Calculated properties

| Crystal | System | Theory | Remark | ⁶⁷Zn isotropic hyperfine parameter A_iso [MHz] | Smallest-magnitude principal component of the zinc-67 hyperfine interaction [MHz] | Intermediate-magnitude ⁶⁷Zn A-tensor principal component [MHz] | Principal ⁶⁷Zn hyperfine coupling constant of largest magnitude [MHz] |
|---|---|---|---|---|---|---|---|
| amorphous InGaZnO4 of low density (5.53 g/cm³) | Zn atom (neighbours O at 1.89, 1.99, 2.03 and 2.12 Å; nearest metal Ga at 2.61 Å; 2.71 Å from the defect) at interstitial H (charge 0; as H on metal; nearest metals Zn at 1.7 Å, In at 2.4 Å, Zn at 2.7 Å, Zn at 3.0 Å and Zn at 3.8 Å) | LAK on r2SCAN geometries | a learned potential made the glass; the structure isn't a minimum in HSE06; the isotropic part lacks core polarization; this form is never the stable one in HSE06 | -10.9 | -10.0 | -11.0 | -11.5 |
| amorphous Ga-Zn oxide (Ga:Zn = 1:2) | Zn atom (neighbours O at 1.92, 1.94, 2.03 and 2.14 Å; H at 1.83 Å; nearest metal Zn at 2.79 Å; 1.83 Å from the defect) at interstitial H (charge 0; as H on metal; nearest metals Zn at 1.7 Å, Zn at 1.8 Å, Zn at 1.9 Å, Zn at 2.8 Å and Zn at 3.5 Å) | LAK on r2SCAN geometries | a learned potential made the glass; the structure isn't a minimum in HSE06; the isotropic part lacks core polarization; this form is never the stable one in HSE06 | -6.9 | 1.7 | -7.9 | -14.6 |
| non-crystalline In–Ga–Zn oxide with [In]:[Ga]:[Zn] = 1:3:2 | Zn atom (neighbours O at 1.88, 1.94, 1.95 and 2.36 Å; nearest metal Ga at 2.96 Å; 4.4 Å from the defect) at an O vacancy (charge +1; the missing O was bonded to 3 Ga; nearest metals Ga at 1.9 Å, Ga at 1.9 Å, Ga at 2.1 Å, Ga at 3.5 Å and Ga at 3.6 Å) | LAK on r2SCAN geometries | not checked against measurements; a learned potential made the glass; the isotropic part lacks core polarization; this form is never the stable one in HSE06 | 17.9 | 16.9 | 17.7 | 19.1 |
| amorphous In-Zn oxide (In:Zn = 1:2) | Zn atom (neighbours O at 1.89, 1.95 and 1.99 Å; nearest metal Zn at 2.58 Å; 1.8 Å from the defect) with the most spin in its sphere at an O vacancy (charge +1; the missing O was bonded to 3 In and 2 Zn; nearest metals Zn at 1.8 Å, In at 2.2 Å, In at 2.4 Å, Zn at 2.5 Å and In at 2.7 Å) | r2SCAN meta-GGA | not checked against measurements; a learned potential made the glass; it may ionize in a larger cell; the isotropic part lacks core polarization; this form is never the stable one in HSE06 | 209 | 200 | 200 | 226 |